When the (11-20) surface of InAlPAs in R3m (8.1 Å film) is calculated with PBE (remark: doubtful: it includes the strain energy of another functional's geometry), the surface energy is 0.54 J/m2.
When the (001) facet of ZrHfO4 in P2/c (7.9 Å thick film) is calculated with RPBE (remark: doubtful: it includes the strain energy of another functional's geometry), the surface energy is 1.00 J/m2.
When the (010) facet of Ga2AlP2As in Imm2 (7.8 Å thick film) is calculated with PET-OMat-S (machine-learned potential), the surface energy is 0.72 J/m2.
When the (100) facet of Sc4InN5 in C2/m (9.2 Å thick film) is calculated with PBE (remark: doubtful: it includes the strain energy of another functional's geometry), the surface energy is 3.27 J/m2.
When the (11-20) facet of InAlPSb in R3m (10.5 Å thick film) is calculated with rev-vdW-DF2 (remark: doubtful: it includes the strain energy of another functional's geometry), the surface energy is 0.42 J/m2.
When the (110) facet of diaspore (HAlO2) (4.1 Å thick film) is calculated with MACE-MPA-0 (machine-learned potential), the surface energy is 1.12 J/m2. Experimentally, HAlO2 (boehmite, Cmcm) has a mean surface energy of 0.5 J/m².
When the (10-10) surface of CoCu in P63/mmc (8.5 Å film) is calculated with PET-OMat-S (machine-learned potential), the surface energy is 1.80 J/m2.
When the (001) facet of Ta4InTe4Se4 in F-43m (11.0 Å thick film) is calculated with PBEsol, the surface energy is 0.29 J/m2.
We ran PBE on the (110) facet of GeSiO4 in I41md (6.5 Å thick film) and found that its surface energy is 0.81 J/m2.
When the (100) facet of Cs2PdI6 in I4/mmm (13.3 Å thick film) is calculated with r²SCAN, the surface energy is 0.13 J/m2.
We ran PET-OMat-S+D3(BJ) (machine-learned potential) on the (110) surface of chalcopyrite AgGaS2 in I-42d (10.2 Å film) and found that its surface energy is 0.59 J/m2.
We ran PET-OMat-S (machine-learned potential) on the (10-11) facet of hexagonal NbB2 (4.2 Å thick film) and found that its surface energy is 2.13 J/m2.
We ran PET-OMat-S (machine-learned potential) on the (11-20) facet of CdMnTe2 in P-3m1 (8.5 Å thick film) and found that its surface energy is 0.06 J/m2.
We ran PBEsol on the (11-20) surface of SnGeSTe in R3m (6.2 Å film) and found that its surface energy is 0.42 J/m2.
We ran MACE-MPA-0 (machine-learned potential) on the (11-20) facet of wurtzite AlN in P63mc (6.3 Å thick film) and found that its surface energy is 2.11 J/m2.
When the (11-20) facet of SrLi4CTe in R3m (4.3 Å thick film) is calculated with LDA (remark: doubtful: the cells may differ in a second way, such as a distortion that only some of them made, so their differences needn't come from the stated change), the surface energy is 0.49 J/m2.